DFT results

## Si, pair made of Co in an interstitial position and a substitutional C atom, charge 0, C2v symmetry, local vibrational mode: the 2nd highest of 3 found about its light atoms
r2SCAN results
remark: further local modes may be missing
isotope shift of the harmonic wavenumber (¹³C in place of ¹²C at the defect's C): -19.9 cm-1
isotope shift of the harmonic wavenumber (³⁰Si in place of ²⁸Si at a Si 1.98 Å from the defect's C): -2.1 cm-1